Calculated properties

We ran transition-state theory on rev-vdW-DF2//r2SCAN+rVV10 on the reaction [C7H5O2]* + Hf(NMe2)4 → NMe2* + [C7H5O2]Hf(NMe2)3* (Hf(NMe2)4 = tetrakis(dimethylamido)hafnium) at a full inhibitor layer of benzoic acid (bound by PhCOOH + OH* → C7H5O2* + H2O; 5.0 per nm²) on amorphous HfO2 surface bearing 6.7 OH groups per nm² (1.19 nm² cell, gas at 10 Pa) (remark: not checked against measurements; from a constrained structure, not a true saddle; one patch of a glass that a learned potential made; with estimated vibrations) and found that its log10(k/s⁻¹) from the adsorbed state at 250 °C is -59.3.